DFT results

Calculations on a freestanding (110)-oriented monoclinic ZrO2 (P21/c) thin film with a thickness of 8 cation layers (with 1 × (O added as a peroxide) on each face per 39 Å² cell) with r2SCAN+rVV10 (remark: not checked against measurements) yield an eff. coordination no., cation layer 1 from the surface, avg. of both faces of 5.6, an eff. coordination no., cation layer 2 from the surface, avg. of both faces of 6.9, an eff. coordination no., cation layer 3 from the surface, avg. of both faces of 6.6 and an eff. coordination no., cation layer 4 from the surface, avg. of both faces of 6.7.
With optB88-vdW//rev-vdW-DF2, we obtain for the elementary step Al(CH3)Cl2* + * → Al(CH3)Cl* + Cl* on Mo(111) (remark: this method puts whole depositions too far uphill) a reaction energy relative to isolated adsorbed species, without coadsorbate interactions of -0.12 eV.
Calculations on diffusion of the Si self-interstitial along the metastable form of the coincidence interface of Si-terminated NiSi2(111) with N-terminated TiN(111) (matched at 7:12 surface cells, rotated by 10.9°, TiN strained by -2.8% and -2.8%) with PBEsol (remark: the same calculation in r2SCAN missed its lab check; an idealized interface; a path might leave an antisite behind; the defect's lowest form includes an antisite, and might come apart; the clean interface may be only metastable) yield a lowest-direction migration energy relative to bulk of 0.43 eV and a migration barrier in the easiest direction minus the bulk's, plus the segregation energy of -3.84 eV.
With HSE06 ΔSCF on r2SCAN+rVV10 geometries, we obtain for an F atom (in F4HOW; bonded to W; accepting an H bond from O; one of 4 alike) of the adsorbed product of the step O-WF5* + H2O → O-WF4(OH)* + HF (earlier: WF6 binds at O-H and loses F as HF) on a-InGaZnO4 (6.9 OH/nm²) (coverage 0.86 per nm²) (remark: not checked against measurements; one small patch, and a learned potential made the glass; the surface is metastable, as it has a lower form; the product may have lower forms) a F 1s BE shift (reference: F attached to W in WF6 vapor) of -3.50 eV.
Calculations on the Al primary knock-on atom (PKA) in aluminum(III) oxide (Al2O3) (corundum structure, bonded to 6 O, 190-atom cell at 0 K, kicked along [1 -0.12 -0.88 -0.05], 38° from pointing at a bonded neighbour, on a line that passes 0.8 Å from the Al atom 2.7 Å ahead) with r2SCAN molecular dynamics yield a peak displacement of the struck atom (11.9 eV recoil) of 1.22 angstrom, a peak displacement of the struck atom (14.3 eV recoil) of 1.35 angstrom, a peak displacement of the struck atom (17.2 eV recoil) of 1.46 angstrom, a peak displacement of the struck atom (20.6 eV recoil) of 1.55 angstrom, a peak displacement of the struck atom (24.8 eV recoil) of 1.65 angstrom and a peak displacement of the struck atom (29.7 eV recoil) of 1.76 angstrom.
Calculations on gaseous HfCl2(NHtBu) (name: (tert-butylamido)dichlorohafnium) with ωB97M-V//ωB97X-D3(BJ) (remark: not checked against measurements) yield an adiabatic ionization potential with rearrangement of the cation of 6.38 eV.
Calculations on Al-terminated Al3Ta(110) with H at the transition state for inward diffusion (the most weakly bound atom of an adsorbed layer of 10.0 H atoms/nm² (7 per cell), with the others left on the surface, between its most stable site up to 2.15 Å deep and that 2.15 to 5 Å deep) with rev-vdW-DF2 yield a frequency ν of the softer of the two H vibrations perpendicular to the diffusion path, host held fixed of 399 1/cm and a higher frequency of the two H modes orthogonal to the reaction coordinate in a rigid host of 2038 1/cm.
Calculations on V_Ga in monoclinic gallium sesquioxide (octahedral Ga site, charge -3, no free-carrier scattering, averaged over directions) with HSE06 (partly with r2SCAN force constants) + T-matrix and Boltzmann transport (remark: the same calculation in r2SCAN missed its lab check on dopants that give free carriers; the defect's scattering is probably a little low; a lower structure may have been missed; this charge state may not be the stable one) yield a 300 K lattice thermal conductivity at a defect density of 1E17 cm-3 of 16.2 W m-1 K-1, a κ_lat(300 K) at a defect concentration of 1×10¹⁸ cm⁻³ of 16.2 W m-1 K-1, a phonon contribution to the thermal conductivity at 300 K with 1 × 10¹⁹ defects per cm³ of 15.6 W m-1 K-1, a κph (T = 300 K, N_def = 1 × 10²⁰ cm⁻³) of 12.4 W m-1 K-1 and a κ_lat(300 K) at a defect concentration of 1×10²¹ cm⁻³ of 6.32 W m-1 K-1.
With r2SCAN on HSE06 geometries, we obtain for Ga incorporated on the Ti sublattice in rutile titanium(IV) oxide in P42/mnm (charge 0, spin 1/2, about C1 symmetry, nucleus: Ti with 6 O at 1.84 to 2.14 Å, 2.14 Å from the atom with the most spin) (remark: in a test radical the isotropic part was over 25% off the all-electron value) an isotropic hyperfine parameter a for ⁴⁷Ti of 3.75 MHz and a ⁴⁷Ti anisotropic hyperfine coupling b (A∥ = a + 2b) of -0.23 MHz.
With r2SCAN, we obtain for an O atom (bonded to 4 Zn; 2.96 Å from the defect) at interstitial H (charge +1; as a hydroxyl; nearest metals Zn at 2.5 Å, Zn at 2.5 Å, Zn at 2.6 Å, Zn at 2.7 Å and Ga at 3.2 Å) in amorphous In-Ga-Zn oxide (In:Ga:Zn = 1:1:4) (remark: not checked against measurements; a learned potential made the glass; without the cell's charged background, about 0.2 eV higher per unit of positive charge; with the core hole its sign may differ) an initial-state contribution to the O 1s binding energy shift from the average over O atoms in the defect-free film of 0.42 eV and an O 1s BE shift (initial state only, same atom, defective minus pristine) of 0.01 eV.
With rev-vdW-DF2, we obtain for graphene with an adsorbed Ni_4 cluster (lowest form found, unreacted with the surface) (remark: the same calculation in r2SCAN+rVV10 missed its lab check; the program warned about an electronic state) a binding energy per atom relative to free atoms (positive = bound) of 2.69 eV.
With r2SCAN, we obtain for an α-In2Se3-type monolayer of Ga2Se3 (at -2% biaxial strain, relaxed from a polar start, fourfold metal below and sixfold above) (remark: not checked against measurements) a lattice parameter of 3.717 angstrom, a thickness from atomic positions (z_max − z_min) of 6.35 angstrom, a height of the middle anion above the metals' mean of 0.353 Å, an OOP 2D polarization (positive when pointing up) of -11.68 pC/m, an electrostatic potential step ΔV (upper minus lower vacuum) of -1.320 V and a mean in-plane 2D stress (positive if tensile) of -3.00 N/m.